Simulation summary

Within HSE06, the thallium lanthanum actinium sulfide Tl₂LaAcS₄ (P2/m, #10) is found to have a theoretical Eg^dir of 2.85 eV, a theoretical Eg^SOC of 2.64 eV and a theoretical lowest direct energy gap with spin–orbit effects of 2.80 eV.
Within HSE06, CuFeCrS4 (P4122) is found to have a theoretical Eg^dir of 0.60 eV.
Within GW (G0W0@r2SCAN), AgMg2AlTe4 (I-42m) is found to have a theoretical Eg^dir of 3.18 eV, a Z(VBM) of 0.78, a quasiparticle weight at the conduction band minimum of 0.80, a theoretical Eg^SOC of 2.99 eV and a theoretical lowest direct energy gap with spin–orbit effects of 2.99 eV.
the potassium cerium sulfide KCeS₂ (R3̄m, #166) was studied in GW (G0W0@HSE06), where its theoretical Eg^dir equals 2.09 eV, its VBM splitting between the two spin channels equals 2.20 eV, its absolute energy difference between the majority- and minority-spin CBMs equals 0.13 eV, its Z(VBM) equals 0.70 and its quasiparticle weight at the conduction band minimum equals 0.81.
Within r2SCAN+rVV10, C₁₆H₁₄BaO₈ (C2/c, #15) is found to have a theoretical Eg^dir of 3.22 eV.
Within HSE06, Ca₂FeO₃Br (P4/nmm, #129) is found to have a theoretical Eg^dir of 3.91 eV.
the rubidium vanadium oxide Rb₂VO₃ (Cmcm, #63) was studied in HSE06, where its theoretical Eg^dir equals 3.57 eV.
Mg(NO₃)₂·2H₂O (P2₁/c, #14) was studied in HSE06, where its theoretical Eg^dir equals 5.55 eV and its theoretical Eg^SOC equals 5.55 eV.
Within HSE06, KSr2F6 (Immm) is found to have a theoretical Eg^dir of 3.04 eV.
Within HSE06, Ag6Au2Se3S (C2) is found to have a theoretical Eg^dir of 0.91 eV, a theoretical Eg^SOC of 0.92 eV and a theoretical lowest direct energy gap with spin–orbit effects of 0.92 eV.
Ca2PbF8 (C2/m) was studied in HSE06, where its theoretical Eg^dir equals 4.78 eV, its theoretical Eg^SOC equals 4.80 eV and its theoretical lowest direct energy gap with spin–orbit effects equals 4.80 eV.
Within r2SCAN, PbAm₂Si₂S₈ (Cc, #9) is found to have a theoretical Eg^dir of 0.22 eV and a theoretical Eg^SOC of 0.17 eV.
Within HSE06, the thallium selenide Tl₂Se₃ (C2/c, #15) is found to have a theoretical Eg^dir of 1.29 eV, a theoretical Eg^SOC of 0.98 eV and a theoretical lowest direct energy gap with spin–orbit effects of 1.16 eV.
K3AgCu2F9 (P-1) was studied in r2SCAN+U, where its theoretical Eg^dir equals 0.81 eV.
Within HSE06, USnBr6 (P-1) is found to have a theoretical Eg^dir of 2.67 eV.
the potassium calcium zirconium selenide K₂CaZrSe₄ (P2/m, #10) was studied in HSE06, where its theoretical Eg^dir equals 1.52 eV and its theoretical Eg^SOC equals 1.46 eV.
Cu3TaNbO8 (P1) was studied in HSE06, where its theoretical Eg^dir equals 3.38 eV and its theoretical Eg^SOC equals 3.28 eV.
Within HSE06, CaBePF (P4/nmm, #129) is found to have a theoretical Eg^dir of 2.04 eV and a theoretical Eg^SOC of 2.02 eV.
Within r2SCAN, BaHgOsO6 (C2) is found to have a theoretical Eg^dir of 1.55 eV and a theoretical Eg^SOC of 1.38 eV.
Fr2PuO4 (I4/mmm) was studied in HSE06, where its theoretical Eg^dir equals 2.49 eV.
C16H17N3O4 (P-1) was studied in HSE06, where its theoretical Eg^dir equals 2.60 eV and its theoretical Eg^SOC equals 2.60 eV.
C₁₂H₁₄N₂O₃ (P1̄, #2) was studied in HSE06, where its theoretical Eg^dir equals 2.77 eV and its theoretical Eg^SOC equals 2.74 eV.
Mg₂GaO₂(BO₃) (Pbam, #55) was studied in HSE06, where its theoretical Eg^dir equals 6.08 eV and its theoretical Eg^SOC equals 6.08 eV.
Within HSE06, Sr4Nb2O9 (P63/m) is found to have a theoretical Eg^dir of 5.51 eV and a theoretical Eg^SOC of 5.41 eV.
Within r2SCAN+U+rVV10, the cesium zinc chromium bromide CsZn₂CrBr₈ (R3̄, #148) is found to have a theoretical Eg^dir of 1.55 eV.
Within HSE06, the rubidium silver gold chloride Rb₂AgAuCl₆ (I4/mmm, #139) is found to have a theoretical Eg^dir of 0.98 eV, a theoretical Eg^SOC of 0.88 eV and a theoretical lowest direct energy gap with spin–orbit effects of 1.03 eV.
Within HSE06, the rubidium gold gallium hydride Rb₂AuGaH₆ (Cm, #8) is found to have a theoretical Eg^dir of 4.88 eV, a theoretical Eg^SOC of 4.69 eV and a theoretical lowest direct energy gap with spin–orbit effects of 4.73 eV.
C₇H₉CuIN (C2/c, #15) was studied in HSE06, where its theoretical Eg^dir equals 2.64 eV, its theoretical Eg^SOC equals 2.54 eV and its theoretical lowest direct energy gap with spin–orbit effects equals 2.56 eV.
Within HSE06, LiMn₂SbO₆ (R3, #146) is found to have a theoretical Eg^dir of 2.04 eV and a theoretical Eg^SOC of 1.89 eV.
the sodium barium iron nitride NaBa₂Fe₂N₃ (C2/c, #15) was studied in HSE06, where its theoretical Eg^dir equals 1.57 eV.
the lithium lanthanum cadmium oxide LiLaCd₂O₄ (Cmcm, #63) was studied in HSE06, where its theoretical Eg^dir equals 3.10 eV and its theoretical Eg^SOC equals 3.08 eV.
Tl3InO3 (P21/m) was studied in HSE06, where its theoretical Eg^dir equals 1.96 eV, its theoretical Eg^SOC equals 1.34 eV and its theoretical lowest direct energy gap with spin–orbit effects equals 1.86 eV.